amorphous InGaZnO₄ cooled from the melt at 270 K/ps, Zn atom (bonded to 4 O; to 5 O without the defect; 3.28 Å from the defect) at an O vacancy holding two H (charge +2; as one H on metal and a hydroxyl; the missing O was bonded to 1 In, 1 Ga and 2 Zn; nearest metals Ga at 1.8 Å, Zn at 2.1 Å, In at 2.3 Å, Zn at 2.5 Å and Zn at 3.3 Å) by DFT-r2SCAN (remark: not checked against measurements; a learned potential made the glass; without the cell's charged background, about 0.2 eV higher per unit of positive charge; with the core hole its sign may differ) => initial-state chemical shift of the Zn 1s binding energy from its mean in the defect-free film 0.20 eV, Zn 1s BE shift (initial state only, same atom, defective minus pristine) 0.55 eV